{"compound": "Ru (0001), bare", "system": "reaction Ru(tmm)(CO)3 → Ru(tmm)(CO)2* + CO* (Ru(tmm)(CO)3 = tricarbonyl(trimethylenemethane)ruthenium) at a full inhibitor layer of acetylacetone (enol) (bound by Hacac → C5H7O2* + ½ H2; 2.5 per nm²), 1.57 nm² cell", "method": "optB88-vdW//r²SCAN+rVV10", "remark": "not checked against measurements; the inhibitors move aside, over an unknown barrier", "reaction energy (from the separated reactants to the adsorbed products) [eV]": -2.15}
{"compound": "the reaction CH3CCHC(CH2)O* + O* → CH2CCHC(CH2)O* + OH* on Mo(110)", "method": "RPBE//rev-vdW-DF2", "remark": "not checked against measurements", "reaction energy (each species adsorbed separately) [eV]": 1.01}